Calculated properties

According to rev-vdW-DF2, the band of the rock of CH3 bonded to N (mixed with the antisymmetric deformation of CH3 bonded to N; Si-N stretch of N bonded to two C and Si; the highest in wavenumber of 4 such; one mode per cell) at the reacting site after the step O-H* + SiMe2(NMe2)2 → O-SiMe(NMe2)2* + CH4 on amorphous SiO2 surface model (OH coverage = 4.1 nm⁻²) (1.5 nm² cell) (remark: such values missed their lab check in r2SCAN+rVV10; one small patch, and a learned potential made the glass; the product may have lower forms) has a wave number (harmonic) of 1286 1/cm.